formula	symmetry	system	theory	remark	result
NH2-functionalized (101) face of α-cristobalite SiO2 (4.9 groups/nm²)	-	band of the Si-N stretch of NH bonded to Hf and Si (mixed with the motion of the slab's own bonds; one mode per cell) at the reacting site after the step N-H* + HfCl4 → N-HfCl3* + HCl, 1.6 nm² cell	rev-vdW-DF2	such values missed their lab check in r2SCAN+rVV10; one of several forms of this termination; the product may have lower forms	ω_harm 915 cm^-1
alpha-gallia	R-3c	Al_i defect	DD-RSH-CAM + a hydrogenic model with r2SCAN's band mass	a lower state may be missing; the host's gap may be too wide; this method missed its lab check	(3+/2+) level relative to the valence band maximum 5.74 eV; (3+/2+) level's depth below the conduction band minimum 0.16 eV; (2+/1+) level relative to the valence band maximum 5.83 eV; (2+/1+) level's depth below the conduction band minimum 0.07 eV; (1+/0) level relative to the valence band maximum 5.89 eV; (1+/0) level's depth below the conduction band minimum 0.02 eV
the reaction SiHOC(CH3)(CHC(CH3)(O))* → SiOC(CH3)(CHC(CH3)(O))* + H* on Mo(111)	-	-	harmonic transition-state theory on optB88-vdW//rev-vdW-DF2	the same calculation in rev-vdW-DF2 missed its lab check on barriers; the barrier may be far too high, as the path may not begin at the reactant's lowest pose	log10 k_f(200 °C) in s⁻¹ 9.9; log10 k_f(300 °C) in s⁻¹ 10.5; log10 k_f(400 °C) in s⁻¹ 11.0; log10 of the reverse reaction rate per site in s⁻¹ at unit coverages and 300 °C 7.8
Ru(0001) + 6.0 Cl nm⁻² (terrace)	-	etch step *RuO3 + *Cl → RuO3Cl(g) (the Ru is an adatom, and takes Cl from the terrace), 1.01 nm² cell	RPBE//r2SCAN+rVV10	not checked against measurements; the open-shell product is less sure	ΔE to the separated products 2.84 eV; E_des of the product from its lowest-energy adsorbed state found 2.73 eV
amorphous In-Ga oxide (In:Ga = 1:1)	-	O atom (neighbours In at 2.10 Å (which has 5 O), In at 2.22 Å (6 O), In at 2.30 Å (5 O), In at 2.35 Å (6 O); 2.99 Å from the defect) at an O vacancy holding one H (charge +1; as H on metal; the missing O was bonded to 2 In and 1 Ga; nearest metals In at 1.8 Å, In at 2.0 Å, Ga at 2.8 Å, In at 3.6 Å and Ga at 3.7 Å)	r2SCAN ΔSCF	not checked against measurements; a learned potential made the glass; includes a lasting rearrangement of the glass; without the cell's charged background, about 0.2 eV higher per unit of positive charge	E_B(O 1s) − ⟨E_B(O 1s, defect-free film)⟩ -0.21 eV
CH3CH2CH2(ads) → CH3CH2CH(ads) + H(ads) on Si-terminated IrSi(011) (axes b < a < c)	-	-	RPBE//rev-vdW-DF2	-	activation energy from the adsorbed reactant 1.17 eV
model 3 of the SiO2/Si(001) interface	-	Si atom (bonded to 1 H at 1.46 Å, 1 O at 1.64 Å and 2 Si at 2.33 to 2.35 Å; 0.7 Å into the Si from the interface) in a stack	HSE06 ΔSCF	atoms' shifts narrowly missed their lab check; one small model of the interface; the frozen core made Si's shifts 12% too large in test molecules	Si 2p chemical shift from the average binding energy in the bulk-like region of the elemental Si 0.94 eV
amorphous In-Ga-Zn oxide (In:Ga:Zn = 2:2:1)	-	O atom (bonded to 2 Ga and 1 Zn; 3.20 Å from the defect) at interstitial H (charge +1; as a hydroxyl; nearest metals Ga at 2.3 Å, Ga at 2.5 Å, Zn at 2.6 Å, In at 2.7 Å and Zn at 3.2 Å)	HSE06 on r2SCAN geometries	such values missed their lab check; a learned potential made the glass	¹⁷O quadrupole coupling constant (C_Q) 5.14 MHz